{"compound": "(101̄0)-oriented Ca₃RhIn₃Ge₂ surface", "space_group": "P6̄2m", "system": "6.3 Å film", "method": "DFT-HSE06", "remark": "doubtful: it includes the strain energy of another functional's geometry", "specific surface energy [J/m2]": 1.00}
{"compound": "(001)-oriented LaIrGe₂ surface", "space_group": "Cmcm", "system": "4.4 Å film", "method": "DFT-PBEsol", "electron work function [eV]": 3.82}
{"compound": "Cs₂Sn₂Cl₅I", "space_group": "Amm2", "system": "Te dopant on a Cl site (TeCl) (site 1 of 3), 1 in 20", "method": "DFT-PBEsol", "calculated HOMO-LUMO gap [eV]": 0.000}
{"compound": "VCuGa₂", "space_group": "P4/mmm", "system": "neutral Ga vacancy defect (Va_Ga), 32-atom cell", "method": "DFT-r2SCAN", "average displacement of first-nearest-neighbor atoms away from the defect site [Å]": -0.041, "maximum host-atom displacement [Å]": 0.125}
{"compound": "NiV2O6", "space_group": "Amm2", "system": "(010) surface, 8.0 Å film", "method": "r2SCAN+rVV10", "net magnetization [μ_B/atom]": 0.22}
{"compound": "AlGaSe₃", "space_group": "Cc", "method": "PBEsol+D3(BJ)", "calculated electronic band gap [eV]": 1.85}
{"compound": "VPd₈", "space_group": "I4/mmm", "system": "Pt dopant on a Pd site (Pt_Pd) (next to 10 Pd and 2 V), 1 in 24", "method": "DFT-r2SCAN", "substitution energy E_sub [eV]": -0.25}
{"compound": "TiTa₂NbC₄", "space_group": "P4mm", "method": "DFT-PBEsol", "formation energy from the elements [eV/atom]": -0.76}